First-principles data

At the r²SCAN+rVV10 level, HfS₂(0001) with a rhombohedral MoS₂(0001) overlayer shows an ideal work of separation of 0.290 J/m², a minimum interfacial distance of 3.40 Å and an interface dipole of 0.00210 eV. According to r²SCAN+rVV10, AlB2-type YSi₂(101̄1) with an YGe(010) overlayer has an ideal work of separation of 1.73 J/m², a minimum interfacial distance of 2.50 Å and a contact potential of -1.45 eV. At the r²SCAN+rVV10 level, SiC(100) (F4̄3m) with a rhombohedral GeTe(112̄0) overlayer, lattice match 2 shows an ideal work of separation of 2.99 J/m², a minimum interfacial distance of 1.98 Å and an interface dipole of 0.194 eV. At the r²SCAN+rVV10 level, CuAl₂(110) with a Sn(110) overlayer shows an ideal work of separation of 1.67 J/m², a minimum interfacial distance of 2.61 Å and a contact potential of 0.0576 eV. According to r²SCAN+rVV10, RuSi(110) with an Ar(110) overlayer has an ideal work of separation of 0.123 J/m², a minimum interfacial distance of 3.67 Å and an interface dipole of -0.236 eV. At the r²SCAN+rVV10 level, Cu(100) with a Hf₂Te(001) overlayer shows an ideal work of separation of 1.86 J/m², a minimum interfacial distance of 2.63 Å and a contact potential of -1.15 eV. At the r²SCAN+rVV10 level, bcc W(110) with a NbP(103) overlayer shows an ideal work of separation of 4.49 J/m², a minimum interfacial distance of 2.37 Å and a contact potential of 0.0225 eV. According to r²SCAN+rVV10, Y₅Si₃(0001) with an In(101) overlayer has an ideal work of separation of 2.33 J/m², a minimum interfacial distance of 2.79 Å and a contact potential of 1.56 eV. At the r²SCAN+rVV10 level, a Ru(0001) coating on rock salt-structured HfN(001) shows an ideal work of separation of 3.87 J/m², a work of adhesion (capped at twice the metal surface energy) of 3.87 J/m², a contact angle θ of 78.8 deg and an interfacial separation of 2.33 Å. At the r²SCAN+rVV10 level, CaF₂(110) with a rhombohedral BaTiO₃(112̄0) overlayer shows an ideal work of separation of 1.14 J/m², a minimum interfacial distance of 2.24 Å and an interface dipole of 1.44 eV. At the r²SCAN+rVV10 level, ThS₂(100) with a SrTiO₃(100) overlayer shows an ideal work of separation of 1.15 J/m², a minimum interfacial distance of 2.25 Å and an interface dipole of -1.64 eV. According to r²SCAN+rVV10, AlAsO₄(0001) with a ZnPdF₆(0001) overlayer has an ideal work of separation of 1.53 J/m², a minimum interfacial distance of 1.80 Å and an interface dipole of -0.164 eV. At the r²SCAN+rVV10 level, I-4 Ni3P(110) on Im-3m W(110) shows an ideal work of separation of 4.26 J/m², a minimum interfacial distance of 2.37 Å and a contact potential of -0.103 eV. At the r²SCAN+rVV10 level, P6/mmm NdGa2(0001) on Ama2 Sr2GeSe4(100) (remark: this method failed a lab check: work of separation) shows an ideal work of separation of 2.05 J/m². At the r²SCAN+rVV10 level, F-43m AlP(100) on Cmc21 SrBi2Ta2O9(100) shows an ideal work of separation of 2.95 J/m², a minimum interfacial distance of 1.75 Å and an interface dipole of 0.857 eV. At the r²SCAN+rVV10 level, Sr₃Sn₂O₇(100) with a CuBr(100) overlayer shows an ideal work of separation of 0.798 J/m², a minimum interfacial distance of 1.85 Å and an interface dipole of 2.46 eV. At the r²SCAN+rVV10 level, LiF(100) with a Ta₂C(011̄1) overlayer (remark: this method failed a lab check: work of separation) shows an ideal work of separation of 0.436 J/m². According to r²SCAN+rVV10, AlGaAs₂(100) [zincblende (110)] with a MoB₂(101̄4) overlayer (remark: this method failed a lab check: work of separation) has an ideal work of separation of 1.58 J/m². According to r²SCAN+rVV10, P-31m PbSb2O6(11-20) on R-3c Al2O3(01-12), fit 2 has an ideal work of separation of 1.57 J/m², a minimum interfacial distance of 1.83 Å and an interface dipole of 0.133 eV. According to r²SCAN+rVV10, a Cu(111) coating on ZrO₂(111) (baddeleyite type) (remark: this method failed a lab check: a work of adhesion's change between two substrates) has an ideal work of separation of 0.990 J/m², a work of adhesion (capped at twice the metal surface energy) of 0.994 J/m² and a contact angle θ of 118 deg. When Cu on ZrO2 is measured, the work of adhesion is 0.65 J/m² (liquid metal). At the r²SCAN+rVV10 level, Ta₂B(101) with an In(101) overlayer, lattice match 2 shows an ideal work of separation of 2.85 J/m², a minimum interfacial distance of 2.46 Å and a contact potential of 0.318 eV. At the r²SCAN+rVV10 level, P4/ncc Sr3SiO5(101) on P42/mnm SnO2(110) shows an ideal work of separation of 1.69 J/m², a minimum interfacial distance of 1.96 Å and an interface dipole of -1.85 eV. According to r²SCAN+rVV10, Amm2 BaTiO3(010) on P63/mmc InGaO3(11-20) has an ideal work of separation of 1.43 J/m², a minimum interfacial distance of 1.90 Å and an interface dipole of 0.222 eV. At the r²SCAN+rVV10 level, ScSi(111) with an In(001) overlayer shows an ideal work of separation of 1.32 J/m², a minimum interfacial distance of 2.69 Å and a contact potential of -0.119 eV. According to r²SCAN+rVV10, Au(100) with a hexagonal NbN(101̄0) overlayer, lattice match 2 has an ideal work of separation of 1.46 J/m², a minimum interfacial distance of 2.26 Å and a contact potential of 0.409 eV. At the r²SCAN+rVV10 level, AgGaTe₂(101) with a NdPO₄(001) overlayer shows an ideal work of separation of 0.389 J/m², a minimum interfacial distance of 1.99 Å and an interface dipole of -0.0567 eV. According to r²SCAN+rVV10, bcc W(100) with a Ga(001) overlayer, lattice match 4 has an ideal work of separation of 4.27 J/m², a minimum interfacial distance of 2.60 Å and a contact potential of -0.225 eV. According to r²SCAN+rVV10, Ag(111) on TiN(001) (rock salt structure) has an ideal work of separation of 1.40 J/m², a work of adhesion (capped at twice the metal surface energy) of 1.40 J/m², a contact angle θ of 82.6 deg and an interfacial separation of 2.75 Å. According to r²SCAN+rVV10, Cu₃TaTe₄(100) with a PtCoO₂(011̄2) overlayer, lattice match 2 (remark: this method failed a lab check: work of separation) has an ideal work of separation of 0.745 J/m². According to r²SCAN+rVV10, NaMgF₃(001) with a cubic ZnS(110) overlayer has an ideal work of separation of 0.746 J/m², a minimum interfacial distance of 2.07 Å and an interface dipole of 1.13 eV. According to r²SCAN+rVV10, P63/mmc AuSn(0001) on R-3m PtCoO2(0001) has an ideal work of separation of 3.80 J/m², a minimum interfacial distance of 2.54 Å and a contact potential of -0.910 eV. At the r²SCAN+rVV10 level, BaSnO₃(100) with a ScF₃(100) overlayer shows an ideal work of separation of 0.392 J/m², a minimum interfacial distance of 2.15 Å and an interface dipole of -1.01 eV.